Simulation summary

* TaWS2Se2 (space group R3m): rev-vdW-DF2 volume 20 Å³/atom
* triclinic Bi6Se4S2Te3 (space group P-1, No. 2): GFN1-xTB (tight binding) volume 26 Å³/atom
* orthorhombic V2MoO8 (space group Cmm2, No. 35), +1.5% axial strain along [100] at fixed cross-section: hybrid DFT (HSE06) calculated band gap 2.0 eV
* tetragonal AgAlGeSe4 (space group I-4, No. 82): DFT (LDA) bulk modulus 44 GPa
* monoclinic B6As5Sb (space group Pm, No. 6): hybrid DFT (HSE06) volume 14 Å³/atom
* K2TiN2 (space group P-3m1): MS-PBEl calculated band gap 0.0 eV
* Mn2FeInN (space group P4/mmm): SevenNet-l3i5 (machine-learned potential) formation energy -0.2 eV/atom
* orthorhombic SmYCo (space group Immm, No. 71), biaxially strained by +0.5% in the (100) plane: DFT-PBEsol (remark: doubtful) lattice constant a 3.665 Å, lattice constant b 6.858 Å, lattice constant c 11.73 Å, density 6.716 g/cm³, mean distance to the nearest neighbour 2.602 Å, shortest distance from Y to its first shell of neighbours 2.754 Å